Simulation summary

| Compound | Space group | Case | Theory | Remark | Result |
|---|---|---|---|---|---|
| AlB2PAs2 | #44 | +3.6% strain along the [010] axis, no transverse cell relaxation | PET-OMat-S (machine-learned potential) | - | softest optical mode frequency at q = 0 (negative if unstable) 161.2 cm^-1 |
| Rh2As2SeS | #4 | - | r2SCAN+rVV10 | doubtful: it includes the strain energy of another functional's geometry | E_f -0.72 eV atom⁻¹ |
| CdHfN2 | P3m1 | - | GGA-PBEsol | - | cell volume per atom 13.4 Å³ per atom |
| TaW4 intermetallic | #166 | biaxial ε∥ = +2%, (11-20) plane | HISS | - | calculated band gap 0.00 eV |